Simulation summary

r2SCAN ΔSCF on r2SCAN+rVV10 geometries predicts that a surface O atom (bonded to H and 2 Al, and to In of the adsorbate; donating an H bond to O; level with the adsorbate-free surface's top heavy atom) beside intact adsorbed In(NMe2)3 on surface-hydroxylated (0001) α-Al2O3 (areal density of bridging OH = 15.3 nm⁻²) (areal coverage of 0.73 per square nanometer) (remark: its lab check passed, but had no case like this) has an O 1s BE (vs. E_vac of the adsorbate-free surface, one-point calibration to experiment) of 536.11 eV, an E_B(O 1s) − E_B(substrate O 1s) of 1.87 eV, an initial-state component of the O 1s binding energy shift with respect to the substrate line of 1.66 eV and a final-state term of ΔE_B(O 1s) relative to the substrate peak of 0.21 eV.
r2SCAN ΔSCF on r2SCAN+rVV10 geometries gives a Cl atom (bonded to 2 Y of the surface) of reacted SiMe3Cl (split into C3H9Si (on O) and Cl (on Y)) on fluorinated bixbyite Y2O3(111) with a bridging fluorine density of 3.1 × 10¹⁴ cm⁻² (areal coverage of 0.52 per square nanometer) (remark: its lab check passed, but had no case like this; other products may be lower) a Cl 2p3/2 BE (vs. E_vac of the adsorbate-free surface, one-point calibration to experiment) of 202.93 eV.
PBEsol on HSE06 geometries predicts that a tin–magnesium defect pair (Sn_C–Mg_C) in cubic diamond (carbon) (q = +1, S = 1/2, approximate Cs symmetry) has a net unpaired spin on all carbon atoms combined of 0.96 electrons, a net unpaired spin on all magnesium atoms combined of 0.02 electrons and a net unpaired spin on all tin atoms combined of 0.02 electrons.
ωB97M-V/SMD//B3LYP-D4 gives the aqueous cleavage of the Sn-O bond of Sn(OH)3-OSn(OH)3 (a cluster model of SnO2) by H3PO4 (4 further explicit waters, etchant at 1 mol/L, a path on which the metal first binds the new group) (remark: this method missed its lab check; no saddle was found, so a constrained structure stands in for it; includes the metal's uptake of water; the metal may hold too few waters; forms with a further bridge, which can be much lower, were left out) an E_el(TS2, Sn–O cleavage) − E_el(separated reactants) of -159.0 kJ/mol.
HSE06 ΔSCF on r2SCAN geometries gives S on O's site in beta-Ga2O3 [C2/m] (charge +4, on the O site with 3 Ga at 1.84 to 1.94 Å, atom: S with 2 O at 1.58 to 1.59 Å and 2 Ga at 2.39 to 2.40 Å, part of the defect) (remark: such values missed their lab check, which had only other elements; metastable, as the same atoms form a lower defect) a S 2p core-level shift with respect to S_O in the 0 charge state of 6.34 eV.
r2SCAN meta-GGA predicts that a hydrogen–fluorine defect pair (H_i–F_O) in alpha-quartz silicon(IV) oxide (total spin moment of 0 μB in the +2 charge state and 1 μB in the +1 charge state, with a metastable structure in the +1 charge state) (remark: one charge is never the lowest (negative U); the pair isn't bound at some charges; one vibration describes it poorly; from an extrapolated curve; such values missed their lab check) has a Huang–Rhys factor on the q = +1 potential energy surface, starting from the q = +2 structure of 160.
r2SCAN meta-GGA gives an O atom (bonded to 2 In and 1 Ga; 2.99 Å from the defect) at an O vacancy holding one H (charge +1; as H on metal; the missing O was bonded to 2 In and 1 Ga; nearest metals Ga at 1.9 Å, In at 1.9 Å, In at 2.5 Å, Ga at 2.9 Å and Zn at 3.0 Å) in a-In–Ga–Zn–O with cation ratio In:Ga:Zn = 2:3:1 (remark: not checked against measurements; a learned potential made the glass; without the cell's charged background, about 0.2 eV higher per unit of positive charge; with the core hole its sign may differ) a ΔE_B(O 1s, initial state) with respect to the pristine-film O average of -0.28 eV and an O 1s BE shift (initial state only, same atom, defective minus pristine) of -0.02 eV.
r2SCAN molecular dynamics gives the recoil ejection of Cl from the surface of Si(110), with one H on each top Si atom, then modified (added HCl: 4.8 per nm²) (kick along the outward normal to the Cl atom, which has 1 Cl-Si bond to the surface and is outermost, 1.25 nm² cell at 0 K, one trajectory after a recoil of 4.766 eV, the departing fragment being the kicked atoms with any ligands that hung on them, less any that have broken away) a sum of the atomic-sphere magnetic moments of the departing fragment at 10.27 fs of 0.00 μ_B, a sum of the atomic-sphere magnetic moments of the departing fragment at 22.5 fs of 0.00 μ_B, a sum of the atomic-sphere magnetic moments of the departing fragment at 37.9 fs of 0.00 μ_B, a sum of the atomic-sphere magnetic moments of the departing fragment at 62.1 fs of 0.00 μ_B, a sum of the atomic-sphere magnetic moments of the departing fragment at 106.1 fs of 0.03 μ_B and a sum of the atomic-sphere magnetic moments of the departing fragment at 178.22 fs of 0.06 μ_B.
LAK on r2SCAN+rVV10 geometries gives Br_Se-substituted γ-InSe (R3m) at an Br fraction of 3.12% on the Se site, 5.3×10²⁰ cm⁻³ (bulk layered crystal, ordered array of neutral dopants, site bonded to 3 In in the upper half of its layer (along z), undoped r2SCAN+rVV10 lattice, site symmetry 3m, no SOC) (remark: not checked against measurements; another form is close in energy, and other methods may prefer it) a change in VBM energy due to doping, with the host atom cores as reference of -0.052 eV, a spectral weight retained by the valence band edge of 98 %, a proportion of the VBM wavefunction residing on Br of 0.7 %, a shift of the conduction band minimum on doping, referenced to the host atomic cores of -0.071 eV, a spectral weight retained by the conduction band edge of 98 % and a CBM weight on Br of 1.4 %.
PBEsol ΔSCF on r2SCAN+rVV10 geometries predicts that a surface Cu atom (bonded to 9 Cu, and to N of the adsorbate; 0.2 Å above the adsorbate-free surface's top heavy atom; one of 2 alike) beside intact adsorbed Sn(NMe2)4 on pristine copper (111) substrate (areal coverage of 0.67 per square nanometer) (remark: its lab check passed, but had no case like this; partly dissociated, with a bond stretched by over 18%; at best metastable, as a reacted form is lower) has a Cu 2p3/2 core-level binding energy relative to E_F (calibrated against one experimental peak) of 932.51 eV and an E_B(Cu 2p3/2) − E_B(substrate Cu 2p3/2) of -0.30 eV.
PBE0-D3(BJ) on r2SCAN+rVV10 geometries predicts that the reaction W-O + HF → W-F + H-O of one molecule with one W-O bond in amorphous WO3 (at one 1.69 Å bond picked as typical, with the attacked W bonded to 6 O, and the leaving O to 1 W) (remark: barely checked against measurements; a learned potential made the glass; its cells are open ones, with large voids; probably about 0.2 eV too low, to judge by coupled cluster on molecules; the search is unsure in glasses with a metal; the attacked bond doesn't fully break) has a relative TS energy ΔE_TS (w.r.t. the gas-phase reactant and guest-free glass) of 0.82 eV and a transition-state energy above the molecule's lowest state beside the bond of 1.19 eV.
G₀W₀@r2SCAN + r2SCAN relaxation energies predicts that Er on Si's site in ZrSiO4 [I41/amd] (remark: the carriers may be the host's own; a charge may not be stable; the host's gap may be too narrow; the carriers probably lie mostly on the host's atoms; not converged with the cell's size; not checked against measurements; 4f levels left out) has an ε(3+/2+) − E_v of 0.76 eV.
DD-PBE0 on HSE06 geometries gives a vacancy–silicon defect pair (V_O–Si_Hf) in hafnon (hafnium(IV) silicate) (charge +1, spin 1/2, about Cs symmetry, nucleus: O with 1 Si at 1.59 Å and 1 Hf at 2.00 Å, 3.51 Å from the atom with the most spin, mean of 2 alike) (remark: this charge is never the stable one) a ¹⁷O isotropic hyperfine coupling constant of -4.68 MHz, an anisotropic part b of the ¹⁷O hyperfine interaction (A∥ = a_iso + 2b) of -1.57 MHz, a ¹⁷O C_Q of -3.34 MHz and a spin density integrated over the atom's Voronoi cell of 0.017 electrons.
optB88-vdW on rev-vdW-DF2 geometries predicts that an ordered monolayer of the phosphonic acid C12H24F3O3P (R-PO(OH)2 → RPO3H* + H*, R = 12,12,12-trifluorododecyl, H* on a surface anion) on pristine anatase TiO2(101) (Γ = 2.58 molecules nm⁻², 1/cell) (remark: not checked against measurements) has a reaction energy per molecule relative to the uncoated surface and gas-phase molecules (negative = favorable) of -3.77 eV.
HSE06 hybrid DFT gives a fluorine–cadmium defect pair (F_i–Cd_Ga) in gallium mononitride (minimum-energy configuration at every charge state) (remark: the pair may not be bound; not checked against measurements) an ε(-/2-) − E_v of 1.24 eV, a d(E_T − E_V)/dp, -1/-2 level of 4 meV/GPa and a pressure coefficient of E_C − ε(-1/-2) of 34 meV/GPa.
r2SCAN+rVV10 predicts that the short-circuited Ru(0001)/Pca2_1-HfO2(111)/Ru(0001) heterostructure (6 cation planes thick, hcp Ru strained to fit the film, abrupt single-domain model, polarization counted from cubic fluorite, polarized from bottom to top, with one O vacancy just under cation plane 3 from the bottom (by its place in the cubic fluorite), on a site that is threefold in the bulk, one per 45 Å², neutral cell) (remark: not checked against measurements) has a relaxed vacancy–O nearest-neighbor distance of 2.40 Å and a relaxed vacancy–Hf nearest-neighbor distance of 2.11 Å.